Calculated properties

DFT-r2SCAN run on monoclinic ZrO2 in P21/c, interstitial H, charge -1 (remark: such values missed their lab check, which had only other elements) finished: Zr 3d binding-energy shift from the defect-free crystal in the initial-state approximation (average of 2 atoms 2.0 Å from the defect center) = -0.33 eV, Zr 3d XPS binding energy shift from the pristine host (initial-state approximation, one atom 2.4 Å away from the defect center) = -0.16 eV, Zr 3d XPS binding energy shift from the pristine host (initial-state approximation, one atom 3.1 Å away from the defect center) = -0.17 eV, Zr 3d binding-energy shift from the defect-free crystal in the initial-state approximation (average of 2 atoms 3.2 Å from the defect center) = -0.12 eV, Zr 3d XPS binding energy shift from the pristine host (initial-state approximation, one atom 4.1 Å away from the defect center) = -0.39 eV, Zr 3d XPS binding energy shift from the pristine host (initial-state approximation, one atom 4.2 Å away from the defect center) = -0.29 eV
DFT-r2SCAN run on HfZrO4 in Pc, W on Hf's site next to interstitial O, polar orthorhombic phase, Hf and Zr in alternate (001) planes, charge +2, on the O site with 2 Zr at 2.04 to 2.16 Å and 1 Hf at 2.13 Å (remark: such values missed their lab check, which had only other elements) finished: Zr 3d XPS binding energy shift from the pristine host (initial-state approximation, one atom 2.7 Å away from the defect center) = 0.23 eV, Zr 3d XPS binding energy shift from the pristine host (initial-state approximation, one atom 2.9 Å away from the defect center) = 0.29 eV, Hf 4f XPS binding energy shift from the pristine host (initial-state approximation, one atom 3.9 Å away from the defect center) = 0.31 eV